Computed values

Within ωB97M-V//ωB97X-D3(BJ), the gas-phase dissociative ionization e⁻ + Ni(CO)(PMe3) → Ni(PMe3)⁺ + CO + 2 e⁻ (remark: not checked against measurements; far from the other functionals; the double hybrid and the other functionals disagree) is found to have a thermochemical threshold energy at 0 K of 7.25 eV. An ordered monolayer of the phosphonic acid C12H27O3P (R-PO(OH)2 → RPO3H* + H*, R = dodecyl, H* on a surface anion) on clean monoclinic ZrO2(-111) (Γ = 2.25 molecules nm⁻², 1/cell) was studied in r²SCAN+rVV10 on rev-vdW-DF2 geometries (remark: not checked against measurements; protons moved, so the layer isn't quite the equation's product), where its reaction energy per molecule (from the uncoated surface and the gas, negative if favourable) equals -4.57 eV. An O atom (bonded to 2 In, 1 Ga and 1 Zn; 2.87 Å from the defect) at interstitial H (charge -1; as a hydroxyl; nearest metals Ga at 2.2 Å, Zn at 2.2 Å, Ga at 2.5 Å, Zn at 2.6 Å and In at 3.1 Å) in amorphous 4:2:3 indium-gallium-zinc oxide was studied in r²SCAN (remark: such values missed their lab check; a learned potential made the glass; metals trap two of the electrons, and in HSE06 such forms are almost never as stable as charge +1; includes a lasting rearrangement of the glass), where its quadrupole coupling C_Q of ¹⁷O equals 2.12 MHz and its field-gradient asymmetry η equals 0.12. Within RPBE, Al solute in the Σ19 (331)/[1-10] symmetrical tilt grain boundary of fcc Cu (solute concentration at the boundary of 1 atom/1.11 nm²) (remark: the same calculation in r2SCAN missed its lab check) is found to have a segregation energy from a substitutional site in bulk Cu (negative if bound) (most stable site) of -0.06 eV. A C atom (in C11H13Hf; bonded to 3 H and Hf, and to 3 Ru of the surface) of reacted HfCp2Me2 (split into C11H13Hf (on Ru) and CH3 (on Ru)) on uncovered (0001) face of ruthenium (0.99 nm⁻² coverage) was studied in r²SCAN+rVV10 (remark: other products may be lower), where its shortest bond length C-H equals 1.13 Å, its longest bond length C-H equals 1.15 Å, its bond length C-Hf equals 2.66 Å, its shortest bond length C-Ru (to the surface) equals 2.15 Å, its longest bond length C-Ru (to the surface) equals 2.44 Å and its height above the adsorbate-free surface's top heavy atom equals 1.8 Å. Within r²SCAN, vacancy-compensated layered hexagonal GaN (buckling fixed at zero, 6.25 cation% Ca, 2.08% of N sites vacant) (0 GPa, Ga45Ca3N47 quasirandom supercell, single configuration) (remark: not checked against measurements) is found to have a lattice constant a of 3.359 Å and a lattice constant c of 4.663 Å. Within r²SCAN+rVV10 on rescaled r²SCAN geometries, a neutral W vacancy in WSi2 (tungsten silicide) (I4/mmm) (Δμ_W = 0 relative to the pure element) (remark: not checked against measurements; vacancy energies converge slowly with the cell's size in this crystal) is found to have a formation energy of 3.3 eV. Within B2GP-PLYP-D3(BJ)//ωB97X-D3(BJ), the gas-phase ion-pair formation e⁻ + ReBr4 → ReBr3⁺ + Br⁻ + e⁻ (remark: not checked against measurements) is found to have a thermochemical threshold energy at 0 K of 7.49 eV. a short-circuited Mo(110)/HfO2(001)/Mo(110) capacitor with a monoclinic (P21/c) film (8 cation planes thick, clamped to the polar phase's lattice, twofold axis a along the polar phase's long axis, bcc Mo strained to fit the film, abrupt single-domain model) was studied in TASK on r²SCAN+rVV10 geometries (remark: not checked against measurements), where its out-of-plane electric field in the film (magnitude) equals 0.0 MV/cm. Within PBEsol on HSE06 geometries, Cu on Si's site in α-quartz SiO2 (P3221) (charge 0, spin 3/2, about C2 symmetry, nucleus: O with 2 Si at 1.61 Å, 4.25 Å from the atom with the most spin, mean of 2 alike) is found to have an isotropic ¹⁷O hyperfine coupling a of -3.04 MHz, an axial ¹⁷O hyperfine coupling b (A∥ = a + 2b) of -1.14 MHz, a quadrupole coupling eQVzz/h of ¹⁷O of -5.03 MHz and a net spin on the atom (in its Voronoi cell) of 0.022 electrons. Within rev-vdW-DF2, Ta(110) with one Ta atom 4.6 Å below the surface replaced by Br is found to have a height of Br above the clean surface's top atoms of -4.87 Å, a displacement of Br from the lattice site of 0.32 Å, a distance from Br to the nearest Ta of 2.70 Å, a Bader charge of Br of -0.77 e and a largest displacement of a host atom of 0.09 Å. the complexation reaction [PtCl4(H2O)2] + Cl⁻ ⇌ [PtCl5(H2O)]⁻ + H2O in aqueous solution was studied in PBE0-D3(BJ)/SMD//B3LYP-D4 with no outer waters (remark: the same calculation in ωB97M-V/SMD missed its lab check; the method's mean absolute error on like measurements is 8.8 log units), where its log10 of the binding constant at 25 °C equals 13.6.